Computed values

## NiLa6Cl11 (space group C2/m, No. 12)
r²SCAN+rVV10 results
magnetic moment per atom: 0.06 μB per atom

## Ni2CuAsO6 (space group P1, No. 1)
r²SCAN+U results
magnetic moment per atom: 0.00 μB per atom

## Au4V (space group I4/m, No. 87)
r2SCAN results
magnetic moment per atom: 0.00 μB per atom
observed: saturation moment per atom = 0.184 μB (Ni4Mo type)

## SnCr4Se8 (space group R-3m, No. 166)
r2SCAN results
magnetic moment per atom: 0.00 μB per atom

## EuTl2P4O12 (space group I-4, No. 82)
r2SCAN results
magnetic moment per atom: 0.37 μB per atom

## Nb4TiS8 (space group P63/mmc, No. 194)
r2SCAN results
magnetic moment per atom: 0.01 μB per atom

## Sn2CoSc2 (space group C2/m, No. 12)
r2SCAN results
magnetic moment per atom: 0.00 μB per atom

## Pd3Ti2Sb (space group C2/m, No. 12)
r2SCAN results
magnetic moment per atom: 0.25 μB per atom

## GaCuNi4 (space group C2/m, No. 12)
r2SCAN results
magnetic moment per atom: 0.00 μB per atom

## CrV3P6O24 (space group R3, No. 146)
r²SCAN+U results
magnetic moment per atom: 0.09 μB per atom

## NpSr2KO5 (space group Immm, No. 71)
r2SCAN results
magnetic moment per atom: 0.00 μB per atom

## CuPuH2Cl8 (space group P-1)
r²SCAN+U+rVV10 results
magnetic moment per atom: 0.25 μB per atom

## U2MnK2Se6 (space group C2/m, No. 12)
r²SCAN+rVV10 results
magnetic moment per atom: 0.82 μB per atom

## CuAg3F8 (space group R-3m, No. 166)
r2SCAN results
magnetic moment per atom: 0.00 μB per atom

## C2H3CuO2 (space group P21/m, No. 11)
r²SCAN+rVV10 results
magnetic moment per atom: 0.00 μB per atom

## PuRbF4 (space group Pnma, No. 62)
r²SCAN+U results
magnetic moment per atom: 0.00 μB per atom